Computed values

Q: What does r²SCAN+rVV10 give for TaNbV₂Se₁₀ in Cm (remark: doubtful: it includes the strain energy of another functional's geometry)?
A: The energy relative to the composition-weighted average of TaVSe₅ and NbVSe₅ in their Pm forms is -0.359 meV/atom.